compound	symmetry	method	plasma frequency [eV]	rms Fermi velocity [×10⁵ m/s]	resistivity times mean free path [×10⁻¹⁶ Ω m²]	lowest plasma frequency [eV]	highest plasma frequency [eV]	resistivity times mean free path along best axis [×10⁻¹⁶ Ω m²]
tetragonal CaMg$_2$Pd$_9$	P4/mmm, #123	r2SCAN	4.73	4.00	11.3	4.20	4.97	10.3